{"formula": "monoclinic barium strontium magnesium germanide Ba4Sr3MgGe4", "sg": "Pm", "case": "+1.5% biaxial strain in the (001) plane", "xc": "DFT-PBEsol", "strain energy E_s [meV atom⁻¹]": 1.994, "average in-plane normal stress (+ tensile, − compressive) [GPa]": 0.669}